[HSE06-D3(BJ)//r²SCAN+rVV10] α-Al2O3 (0001), clean surface, reaction Al* + NbCl5(g) → [1 Nb in Al's place, with 2 Cl adsorbed]* + AlCl3(g) at a top Al atom (originally bonded to 3 O), 1.37 nm^2 surface supercell (remark: not checked against measurements): reaction energy of the conversion = -2.34 eV
[r²SCAN on HSE06 geometries] wurtzite GaN, B_{Ga}–V_{Ga} center, charge 0, spin 3/2, about C1 symmetry, nucleus: N with 3 Ga at 1.92 to 1.93 Å, 3.61 Å from the atom with the most spin (remark: in a test radical the isotropic part was over 25% off the all-electron value): isotropic ¹⁴N hfcc = 19.2 MHz, dipolar hyperfine coupling T of ¹⁴N (A∥ = A_iso + 2T) = 11.7 MHz
[r²SCAN with HSE06 band edges] beta-Si3N4, Zn_{Si}: zero-phonon energy for electron capture at a centre of charge -1 = 4.04 eV, Franck–Condon relaxation energy on electron trapping by the -1 charge state = 0.74 eV, mean energy of the phonons coupled to electron capture by a center of charge -1 = 95 meV, lower bound on the HR factor for electron capture at charge -1 = 7.8, classical NMP barrier (e⁻ capture, initial charge state -1) = 3.68 eV, PL FWHM (300 K, electron capture, initial charge -1) = 0.64 eV
[r²SCAN on r²SCAN+rVV10 geometries] porous organosilicate glass (SiCOH) with two methyl groups to three Si (modelled as Si27C18O45H54), one triplet O2 molecule, at one cell's lowest site, centred 3.1 Å from the nearest atom of the undisturbed glass, closest contact O to H 2.83 Å (remark: not checked against measurements; the glass is a bond-switching model; the search can miss sites where the gas takes an electron or reacts): solution energy E_sol (gas-phase reference, negative = bound) = -0.09 eV
[r²SCAN ΔSCF on r²SCAN+rVV10 geometries] bare Si(100), with buckled dimers (p(2×2)), Si atom (in C3H9Si; bonded to 3 C, and to Si of the surface) of the adsorbed product of the step SiMe3(NMe2) → SiMe3* + NMe2*, coverage 0.85 per nm² (remark: not checked against measurements; the product may have lower forms): Si 2p3/2 BE shift relative to gas-phase TMSDMA (Si bonded to N and 3 C) = -0.92 eV, initial-state part of the Si 2p3/2 shift (relative to Si bonded to N and 3 C in gaseous SiMe3(NMe2)) = 1.09 eV, final-state (screening) part of the Si 2p3/2 shift (relative to Si bonded to N and 3 C in gaseous SiMe3(NMe2)) = -2.01 eV
[scalar-relativistic CCSD(T)] an isolated pair of neutral Cl and Sb atoms, lowest electronic state found, head-on collision, by centre-of-mass energy (remark: not checked against measurements): minimum interatomic separation R_min in a collision at 1000 eV = 0.587 angstrom
[scalar-relativistic CCSD(T)] Br + Lu system (two neutral atoms in free space), lowest electronic state found, head-on collision, vs. center-of-mass energy (remark: not checked against measurements; less sure, as one determinant describes the pair poorly): minimum interatomic separation R_min in a collision at 100 eV = 1.162 angstrom
[r²SCAN+rVV10 on rescaled PBEsol geometries] Al3Sc, (111) surface, L12 structure, unreconstructed (remark: not checked against measurements): electron work function = 4.4 eV
[PBEsol + Boltzmann transport with a constant mean free path] Mo2SbS2 [P21/m], r2SCAN structure, axes b < a < c (remark: the same calculation in r2SCAN missed its lab check; so anisotropic that a polycrystal's value can lie far from the mean): Hall carrier concentration n_H at 295 K (from the magnitude of the mean R_H) = 1.45 ×10²² cm⁻³, μ_H(295 K) per nm of mean free path = 1.55 cm²/(V s)
[r²SCAN ΔSCF] w-AlN, O_{N}–V_{Al} center, charge -2, atom: O with 3 Al at 1.81 to 1.82 Å, part of the defect (remark: such values missed their lab check): O 1s XPS chemical shift vs. O on the N site (q = +1) = -2.51 eV, O 1s initial-state CLS vs. O_N (q = +1) = -2.82 eV, O 1s XPS shift due to final-state effects (referenced to oxygen substituting for nitrogen in the +1 charge state) = 0.31 eV
[PBEsol] perovskite (SrTiO3)_8 containing 4 substitutional Ba at Sr positions, one quasi-random cell, stress-free, space group Cc, pseudocubic axes a ≤ b ≤ c, single domain at 0 K and fixed strain (remark: the same calculation in r2SCAN+rVV10 missed its lab check; functionals disagree over twofold along one direction; the cell is polar, so this may be a frozen ferroelectric's response; omits the quantum motion that keeps real SrTiO3 non-polar): smallest principal value of the zero-frequency dielectric tensor = 63.4, middle eigenvalue of ε_static = 131, static dielectric constant κ along the highest-permittivity principal axis = 154
[ωB97M-V//ωB97X-D3(BJ)] loss of O⁻ from SbOBr on gas-phase electron attachment to leave neutral SbBr (remark: not checked against measurements): E_th (thermochemical, 0 K) = 2.81 eV